Computed values

With r²SCAN, we obtain for AgAl$_2$O$_7$B$_2$ (No. 5) (remark: has imaginary modes) a frequency of the most unstable phonon mode of -125 cm⁻¹, a largest phonon frequency in the Brillouin zone of 1395 cm⁻¹ and a highest zone-centre LO frequency of 1370 cm⁻¹.
Calculations on La$_2$BaTe$_4$ (No. 63) with r2SCAN+rVV10 (remark: has imaginary modes) yield a frequency of the most unstable phonon mode of -11 cm⁻¹, a largest phonon frequency in the Brillouin zone of 176 cm⁻¹ and a highest zone-centre LO frequency of 176 cm⁻¹.
Calculations on AlAgCsF$_6$ (No. 62) with r²SCAN (remark: has imaginary modes) yield a frequency of the most unstable phonon mode of -43 cm⁻¹, a largest phonon frequency in the Brillouin zone of 667 cm⁻¹ and a highest zone-centre LO frequency of 667 cm⁻¹.
With r2SCAN+U, we obtain for N$_2$H$_8$NaVF$_6$ (No. 12) (remark: has imaginary modes) a frequency of the most unstable phonon mode of -320 cm⁻¹, a largest phonon frequency in the Brillouin zone of 3527 cm⁻¹ and a highest zone-centre LO frequency of 3525 cm⁻¹.
With r2SCAN+rVV10, we obtain for Ba2Sr2Sb2S (I4/mmm) (remark: has imaginary modes) a frequency of the most unstable phonon mode of -37 cm⁻¹, a largest phonon frequency in the Brillouin zone of 350 cm⁻¹ and a highest zone-centre LO frequency of 350 cm⁻¹.
With r²SCAN, we obtain for LiB (No. 194) (remark: has imaginary modes) a frequency of the most unstable phonon mode of -99 cm⁻¹ and a largest phonon frequency in the Brillouin zone of 1457 cm⁻¹.
With r2SCAN+rVV10, we obtain for BiCa$_3$Sb (No. 59) (remark: has imaginary modes) a frequency of the most unstable phonon mode of -36 cm⁻¹, a largest phonon frequency in the Brillouin zone of 241 cm⁻¹ and a highest zone-centre LO frequency of 241 cm⁻¹.
Calculations on MgGaVO4 (Imma) with r2SCAN+U (remark: has imaginary modes) yield a frequency of the most unstable phonon mode of -268 cm⁻¹, a largest phonon frequency in the Brillouin zone of 752 cm⁻¹ and a highest zone-centre LO frequency of 752 cm⁻¹.
With r²SCAN, we obtain for Ti$_3$Mg$_2$O$_8$ (No. 186) (remark: has imaginary modes) a frequency of the most unstable phonon mode of -84 cm⁻¹, a largest phonon frequency in the Brillouin zone of 767 cm⁻¹ and a highest zone-centre LO frequency of 767 cm⁻¹.
Calculations on BiTeO$_4$ (No. 15) with r²SCAN (remark: has imaginary modes) yield a frequency of the most unstable phonon mode of -614 cm⁻¹.
Calculations on natisite-type TiLi$_2$GeO$_5$ with r²SCAN (remark: has imaginary modes) yield a frequency of the most unstable phonon mode of -114 cm⁻¹, a largest phonon frequency in the Brillouin zone of 950 cm⁻¹ and a highest zone-centre LO frequency of 932 cm⁻¹.
With r2SCAN+U, we obtain for MnSb2O6Te (C2/c) (remark: has imaginary modes) a frequency of the most unstable phonon mode of -97 cm⁻¹, a largest phonon frequency in the Brillouin zone of 695 cm⁻¹ and a highest zone-centre LO frequency of 694 cm⁻¹.
Calculations on Ca2FeO3Cl (P4/nmm) with r2SCAN+U (remark: has imaginary modes) yield a frequency of the most unstable phonon mode of -107 cm⁻¹, a largest phonon frequency in the Brillouin zone of 752 cm⁻¹ and a highest zone-centre LO frequency of 747 cm⁻¹.
With r²SCAN, we obtain for Heusler Pd2TiSn (Fm-3m) (remark: has imaginary modes) a frequency of the most unstable phonon mode of -37 cm⁻¹ and a largest phonon frequency in the Brillouin zone of 214 cm⁻¹.
With r²SCAN, we obtain for AuInSnS3 (Cmcm) (remark: has imaginary modes) a frequency of the most unstable phonon mode of -8 cm⁻¹, a largest phonon frequency in the Brillouin zone of 350 cm⁻¹ and a highest zone-centre LO frequency of 350 cm⁻¹.
With r2SCAN+rVV10, we obtain for SrGe$_2$F$_6$ (No. 12) (remark: has imaginary modes) a frequency of the most unstable phonon mode of -22 cm⁻¹, a largest phonon frequency in the Brillouin zone of 590 cm⁻¹ and a highest zone-centre LO frequency of 588 cm⁻¹.
Calculations on Ge2SiS6 (Ibam) with r²SCAN (remark: has imaginary modes) yield a frequency of the most unstable phonon mode of -30 cm⁻¹, a largest phonon frequency in the Brillouin zone of 613 cm⁻¹ and a highest zone-centre LO frequency of 613 cm⁻¹.
Calculations on Ag$_3$PSe$_4$ (No. 121) with r2SCAN+rVV10 (remark: has imaginary modes) yield a frequency of the most unstable phonon mode of -26 cm⁻¹, a largest phonon frequency in the Brillouin zone of 403 cm⁻¹ and a highest zone-centre LO frequency of 393 cm⁻¹.
Calculations on ZnVF5 (C2/c) with r2SCAN+U (remark: has imaginary modes) yield a frequency of the most unstable phonon mode of -36 cm⁻¹, a largest phonon frequency in the Brillouin zone of 710 cm⁻¹ and a highest zone-centre LO frequency of 710 cm⁻¹.
Calculations on Na2CO3 (P63/mmc) with r²SCAN (remark: has imaginary modes) yield a frequency of the most unstable phonon mode of -133 cm⁻¹, a largest phonon frequency in the Brillouin zone of 1575 cm⁻¹ and a highest zone-centre LO frequency of 1575 cm⁻¹.
Calculations on MoBa$_3$O$_6$ (No. 12) with r²SCAN (remark: has imaginary modes) yield a frequency of the most unstable phonon mode of -42 cm⁻¹ and a largest phonon frequency in the Brillouin zone of 760 cm⁻¹.
Calculations on IrZnSrO$_5$ (No. 15) with r²SCAN (remark: has imaginary modes) yield a frequency of the most unstable phonon mode of -29 cm⁻¹ and a largest phonon frequency in the Brillouin zone of 798 cm⁻¹.
Calculations on Ta$_2$La$_3$N$_5$S$_2$ (No. 139) with r²SCAN (remark: has imaginary modes) yield a frequency of the most unstable phonon mode of -149 cm⁻¹, a largest phonon frequency in the Brillouin zone of 979 cm⁻¹ and a highest zone-centre LO frequency of 979 cm⁻¹.
Calculations on W2MoTe2Se4 (P3m1) with r2SCAN+rVV10 (remark: has imaginary modes) yield a frequency of the most unstable phonon mode of -9 cm⁻¹, a largest phonon frequency in the Brillouin zone of 348 cm⁻¹ and a highest zone-centre LO frequency of 348 cm⁻¹.